DFT results

## CdI$_{4}$Pb (space group R$\bar{3}$m)
PBE+rVV10L results
theoretical min. direct gap: 2.163 eV

## C$_{2}$N$_{3}$Nb$_{5}$ (space group R$\bar{3}$m), (10$\bar{1}$0)-plane biaxial strain: +2%
PET-OMAD-S (machine-learned potential) results
E$_{strain}$: 11.40 meV/atom
mean biaxial stress (tension positive): 8.446 GPa

## Al$_{2}$AsGa$_{2}$P$_{3}$ (space group Pm), (100)-plane biaxial strain: +3.6%
rSCAN results
m$_{e}$*: 0.12 m_e

## zinc-blende AlAs (space group F-43m), -3% biaxial strain in the (001) plane
r2SCAN results
E$_{strain}$: 16.41 meV/atom
mean biaxial stress (tension positive): -3.951 GPa